DFT results

| compound | symmetry | theory | theoretical least direct gap [eV] |
|---|---|---|---|
| KInClF3 | Cmcm | HSE06 | 5.73 |